| crystal | symmetry | system | functional | result |
|---|---|---|---|---|
| MoNb$_{3}$O$_{6}$ | R3 | -0.5% biaxial strain in the (0001) plane | r2SCAN | theoretical band gap 0.00 eV |
| VReS4 | - | sheet, +4.5% uniaxial strain along a shortest lattice vector | PBE | ionization potential 5.59 eV |
| willemite-II Si3N4 | I-43d | -1.2% uniaxial strain along [111] | MACE-MPA-0 (machine-learned potential) | energy relative to the unstrained cell 2.241 meV/atom; uniaxial stress, positive in tension -6.174 GPa |
| PtPdNi2 | I4/mmm | - | EAM (force field) | elastic constant C44 89.66 GPa; Poisson's ratio (Hill average) 0.372; longitudinal speed of sound in a polycrystal 4.485 km/s; transverse speed of sound in a polycrystal 2.022 km/s; elastic Debye temperature 290.5 K |